Simulation summary

compound  space group  case  theory  remark  result
monoclinic ordered K1.5Na0.5ZnSn  Pm, monoclinic  neutral H interstitial (H_i), pure-element reservoirs, 32-atom supercell  MS-B86bl  doubtful: it includes the strain energy of another functional's geometry  formation energy E_f 0.44 eV
orthorhombic ordered Mg0.875Zn0.125O  Pmmm, orthorhombic  S-for-O substitution (S_O) (site 1 of 4), 1 in every 16 substituted  HSE06  -  computed widest band gap in the vicinity of the Fermi level 4.866 eV; computed ε(lowest unoccupied) − ε(highest occupied) 4.866 eV
NaAgCl6  P-1  neutral Cl vacancy (3-fold site), 32-atom cell  DD-RSH-CAM  -  computed widest band gap in the vicinity of the Fermi level 2.130 eV; computed ε(lowest unoccupied) − ε(highest occupied) 1.828 eV; net spin magnetization integrated over the cell 1 μB; largest local magnetic moment (spin contribution) 0.368 μB
tetragonal InCuAg4  P4/mmm, tetragonal  -  HISS  doubtful  electronic DOS in a window of about ±0.4 eV centered on the Fermi energy 0.249 states/eV per atom
ordered Hf0.5Ti0.5S2  -  Ta-for-Hf substitution (Ta_Hf) in a sheet, 1 in every 6 substituted  PBEsol  doubtful  E_vac − E_F 5.51 eV
LaScB2O6  R-3  Y substituting for Sc, 1 in 4  r2SCAN  -  lattice parameter a 5.001 Å; cell length c 16.74 Å; average nearest-neighbor distance at the 6-coordinate dopant site 2.235 Å; relative variation of the volume per atom 2.268 %
rhombohedral AlB4P3As2  R3m, rhombohedral  Ge-for-P substitution (Ge_P) (site 1 of 3), 1 in every 12 substituted  RS-DDH  doubtful  net spin magnetization integrated over the cell 0.000 μB; largest local magnetic moment (spin contribution) 0.000 μB
Zr3As2  -  (001)-oriented film, approximately 10 Å thick  HSE06  -  computed band gap E_g 0.00 eV
rhombohedral Bi4As3  R-3m, rhombohedral  neutral As self-interstitial (As_i), 28-atom simulation cell, Bi-rich chemical potentials  HSE06  doubtful: it includes the strain energy of another functional's geometry  formation energy E_f 0.28 eV
tetragonal In2ScYN4(1 1 0) surface  P4mm, tetragonal  4.7 Å thick film  r2SCAN  -  E_vac − E_CBM 2.96 eV
tetragonal ordered InP0.25As0.5Sb0.25  I-42m, tetragonal  -  SevenNet-l3i5 (machine-learned potential)  without LO-TO splitting  highest-frequency Γ mode without LO–TO splitting 294 cm^-1
rhombohedral Sc8Ge3BiTe4  R-3m, rhombohedral  -  LDA  -  electronic DOS in a window of about ±0.4 eV centered on the Fermi energy 0.289 states/eV per atom
rhombohedral Cu2Ag5(11-20) surface  R-3m, rhombohedral  5.6 Å thick film  r2SCAN  -  electronic DOS in a window of about ±0.2 eV centered on the Fermi energy 0.328 states/eV per atom
rhombohedral IrCa3Ba  R-3m, rhombohedral  Cs-for-Ba substitution (Cs_Ba), 1 in every 7 substituted  r²SCAN+SOC  doubtful: it includes the strain energy of another functional's geometry  substitution energy 0.64 eV
Sc3RhNi2  P4/mmm  (101) surface, 9.0 Å film  HSE06  -  E_vac − E_F 3.52 eV
Zr2SnGe  Pmc21  -  PBEsol  -  average volume per atom 20.3 Å³ per atom